Computed values

At the r2SCAN+rVV10 with HSE06 band edges level, vanadium at the Ge position in ordered GeSe₀.₂₅S₀.₇₅ in P1̄, No. 2 (ordered alloy, site 2i (3 × S, avg. 2.44 Å), optimal growth for this defect, Δμ(V) = -2.26 eV, Δμ(Ge) = 0 eV vs. pure elements) (remark: the defect may not keep this charge in a larger cell; not checked against measurements) shows an E_f(q = -1, EF = E_VBM) of 2.78 eV.
At the r2SCAN+rVV10 with HSE06 band edges level, the Cr interstitial in antimonselite (diantimony triselenide) (optimal growth conditions for doping, Cr at -1.51 eV on a chemical-potential scale where the pure element is 0) (remark: a lower state may be missing; the defect may not keep this charge in a larger cell; not checked against measurements) shows an E_f(q = +4, EF = E_VBM) of -0.77 eV.
At the r2SCAN with HSE06 band edges level, Pb on Si's site in Si2CN4 in Aea2 (with chemical potentials relative to the elements of 0 eV for Pb and -2.98 eV for Si) (remark: the host itself is unstable; the chemical potentials are unsure; not converged with the cell's size; not checked against measurements) shows an E_f(q = 0, EF = E_VBM) of 3.43 eV, an E_f(q = -1, EF = E_VBM) of 5.85 eV, an E_f(q = -2, EF = E_VBM) of 8.38 eV and a defect formation energy at mid-gap of 2.60 eV.
According to r2SCAN with HSE06 band edges, Li at the Zr position in ordered Hf₀.₅Zr₀.₅O₂ in P1̄, No. 2 (ordered alloy, under the most favorable growth conditions for the defect, Δμ_Li = -2.77 eV and Δμ_Zr = -9.04 eV relative to the elemental phases) (remark: not checked against measurements) has an E_f(q = -1, EF = E_VBM) of 6.01 eV.
At the r2SCAN with HSE06 band edges level, Bi at the Pb position in orthorhombic perovskite lead(II) zirconate in Pbam, No. 55 (Wyckoff site 4h, coordinated by 8 O at an average distance of 2.73 Å, under the growth conditions most favorable for the defect, Δμ_Bi = 0 eV and Δμ_Pb = -0.35 eV relative to the elements) (remark: not checked against measurements) shows an E_f(q = +3, EF = E_VBM) of -2.54 eV, an E_f(q = +1, EF = E_VBM) of -1.93 eV, an E_f(q = -1, EF = E_VBM) of 4.61 eV, an E_f(q = -2, EF = E_VBM) of 8.07 eV, an E_f(q = -3, EF = E_VBM) of 11.28 eV and a defect formation energy at mid-gap of 0.00 eV.
According to r2SCAN+rVV10 with HSE06 band edges, the Li interstitial in rhombohedral moly disulfide (optimal growth conditions for doping, Li at -1.65 eV on a chemical-potential scale where the pure element is 0) (remark: a lower state may be missing; not checked against measurements) has an E_f(q = +1, EF = E_VBM) of -0.35 eV and a defect formation energy at mid-gap of 0.37 eV.
According to HSE06 hybrid DFT, Si at the O position in wurtzite zinc monoxide (chemical potentials referenced to the elemental phases) (remark: an unsure finite-size correction; not checked against measurements) has an E_f(q = +6, EF = E_VBM) of -3.36 eV.
According to r2SCAN with HSE06 band edges, Mn at the Li position in ferroelectric lithium metaniobate in R3c, No. 161 (at the chemical-potential limit giving the lowest formation energy, Δμ(Mn) = -0.5 eV, Δμ(Li) = -1.75 eV (elemental references)) (remark: not checked against measurements) has an E_f(q = -2, EF = E_VBM) of 10.48 eV and a defect formation energy at mid-gap of -2.01 eV.
At the r2SCAN with HSE06 band edges level, Si at the O position in ordered Mg₀.₅Zn₀.₅O in Pmc2₁, No. 26 (ordered alloy, 2a site coordinated by 2 Mg and 2 Zn at an average distance of 1.98 Å, under the growth conditions most favorable for this defect, Δμ_Si = -3.1 eV and Δμ_O = -3.28 eV relative to the elemental phases) (remark: an unsure finite-size correction; the host itself is unstable; the chemical potentials are unsure; not checked against measurements) shows an E_f(q = +6, EF = E_VBM) of -6.79 eV.
At the r2SCAN with HSE06 band edges level, the W interstitial in cubic lanthanum sesquioxide (optimal growth conditions for doping, W at 0 eV on a chemical-potential scale where the pure element is 0) (remark: a lower state may be missing; not checked against measurements) shows an E_f(q = +3, EF = E_VBM) of -4.74 eV, an E_f(q = +2, EF = E_VBM) of -1.51 eV, an E_f(q = +1, EF = E_VBM) of 1.81 eV, an E_f(q = 0, EF = E_VBM) of 5.61 eV and a defect formation energy at mid-gap of 2.65 eV.
According to HSE06 hybrid DFT, Br on O's site in monoclinic HfO2 in P21/c (on the 4e site with 3 Hf + 1 O neighbours at a mean 2.19 Å, with the pure elements as reservoirs) (remark: not checked against measurements) has an E_f(q = +3, EF = E_VBM) of 1.05 eV.
According to r2SCAN+rVV10 with HSE06 band edges, the Pt interstitial in zinc-blende gallium(III) antimonide in F4̄3m, No. 216 (optimal growth conditions for doping, Pt at -1.32 eV on a chemical-potential scale where the pure element is 0) (remark: an unsure finite-size correction; a lower state may be missing; not checked against measurements) has an E_f(q = 0, EF = E_VBM) of 2.43 eV and a defect formation energy at mid-gap of 2.43 eV.